Computed values

r2SCAN meta-GGA run on hcp Ru Σ13 (31-40)[0001] symmetric tilt grain boundary containing Zn, one Ru atom replaced by solute per 0.83 nm² of GB, 2.2 Å from the boundary plane (remark: this method missed its lab check) finished: E_seg relative to a substitutional site in bulk Ru (negative if bound) = -0.36 eV